DFT results

AlTeBr7 (P213) by r²SCAN+D4 → nuclear quadrupole resonance frequency of ⁷⁹Br 233.1 MHz